DFT results

At the BEEF-vdW on rev-vdW-DF2 geometries level, an ordered monolayer of the carboxylic acid C7H5F9O2 (R-COOH → RCOO* + ½ H2, R = 1H,1H,2H,2H-perfluorohexyl) on Au(111) (clean surface) (2.29 molecules per nm², 1 per cell) (remark: this kind of calculation missed its lab check; such changes were mostly too negative; without the herringbone reconstruction) shows a ΔΦ of 0.74 eV.

At the rev-vdW-DF2 level, an ordered monolayer of the carboxylic acid C13H26O2 (R-COOH → RCOO* + H*, R = dodecyl, H* on a surface anion) on bare GaN(10-10) (4.06 molecules per nm², 2 per cell) (remark: this kind of calculation missed its lab check; such changes were mostly too negative) shows a work function change upon coating (vacuum level shift, no band bending) of -0.93 eV.

According to rev-vdW-DF2, an ordered monolayer of the thiol C18H38S (R-SH → RS* + ½ H2, R = octadecyl) on bare RuAl(110) (5.32 molecules per nm², 2 per cell) (remark: this kind of calculation missed its lab check; r2SCAN+rVV10's magnetism here may be an artefact; such changes were mostly too negative) has a ΔΦ of -1.47 eV.

According to r²SCAN+rVV10 on rev-vdW-DF2 geometries, an ordered monolayer of the thiol C8H18S (R-SH → RS* + ½ H2, R = octyl) on bare CoSi2(111), ending in a Si-Co-Si trilayer (5.47 molecules per nm², 2 per cell) (remark: this kind of calculation missed its lab check; such changes were mostly too negative) has a ΔΦ of -2.57 eV.

According to BEEF-vdW on rev-vdW-DF2 geometries, an ordered monolayer of the amine C4H11N (R-NH2 → RNH2*, R = butyl) on bare (101̄0)-oriented AlN surface (3.24 molecules per nm², 1 per cell) (remark: this kind of calculation missed its lab check; such changes were mostly too negative; protons moved, so the layer isn't quite the equation's product) has a work function change upon coating (vacuum level shift, no band bending) of -0.18 eV.

According to r²SCAN+rVV10 on rev-vdW-DF2 geometries, an ordered monolayer of the carboxylic acid C5H10O2 (R-COOH → RCOO* + H*, R = butyl, H* on a surface anion) on bare (111)-oriented Cu₂O surface (4.84 molecules per nm², 3 per cell) (remark: this kind of calculation missed its lab check; such changes were mostly too negative; a non-stoichiometric surface may be more stable; not every molecule is bonded to the surface; protons moved, so the layer isn't quite the equation's product; includes a rearrangement of the surface) has a work function change upon coating (vacuum level shift, no band bending) of -1.59 eV.

According to rev-vdW-DF2, an ordered monolayer of C6H6O (R-OH → RO* + H*, R = phenyl, H* on a surface anion) on clean rutile TiO₂ (110) surface (2.61 molecules per nm², 1 per cell) (remark: this kind of calculation missed its lab check; sensitive to the slab's thickness; such changes were mostly too negative) has a work function change upon coating (vacuum level shift, no band bending) of -1.11 eV.

At the optB88-vdW on rev-vdW-DF2 geometries level, an ordered monolayer of the phosphonic acid C6H6F9O3P (R-PO(OH)2 → RPO3H* + ½ H2, R = 1H,1H,2H,2H-perfluorohexyl) on Co(0001) (clean surface) (3.17 molecules per nm², 1 per cell) (remark: this kind of calculation missed its lab check; such changes were mostly too negative; noisy by about 0.05 eV) shows a ΔΦ of -0.16 eV.